DFT results

La$_{5}$As$_{4}$N (I4) by r2SCAN+rVV10 => principal component of the electric field gradient at the arsenic site -1.97 ×10²¹ V/m², quadrupole asymmetry parameter for arsenic 0.18, modulus of the arsenic nuclear quadrupole coupling e²Qq/h 14.8 MHz, highest zero-field quadrupole resonance frequency of the As nuclei 7.45 MHz, principal component of the electric field gradient at the nitrogen site -1.28 ×10²¹ V/m², quadrupole asymmetry parameter for nitrogen 0.00